{"formula": "LaIrGe", "sg": "I41md", "xc": "vdW-DF-cx", "calculated E_gap [eV]": 0.00, "measured": "band gap 0 eV (tI12 (LaPtSi), a metal, no gap)"}
{"formula": "Co2NiSi6", "sg": "P-3m1", "xc": "WC", "N(E) within ~0.2 eV of E_F [states/eV per atom]": 0.223}